| formula | system | theory | remark | Arrhenius activation energy of the reaction from the adsorbed state (250 °C) [eV] | log10 of the rate constant of the reaction from the adsorbed state in s⁻¹ (250 °C) | log10 of the reverse rate constant in s⁻¹ (250 °C) | log10 of the reaction probability per collision (250 °C) |
|---|---|---|---|---|---|---|---|
| SiOCH, modeled as methylated amorphous SiO2 with 2.8 Si-CH3 and 1.4 OH per nm² | reaction O-H* + MoCp2H2 → O-MoH(C5H5)2* + H2 (MoCp2H2 = bis(cyclopentadienyl)dihydridomolybdenum), 1.45 nm² surface unit cell, gas-phase pressure of 10 Pa | transition-state theory on optB88-vdW//r2SCAN+rVV10 | r2SCAN+rVV10 missed its lab check on sticking probabilities; one patch of a glass that a learned potential made; the slab may have a lower form; with estimated vibrations | 1.67 | -3.8 | -3.2 | -12.1 |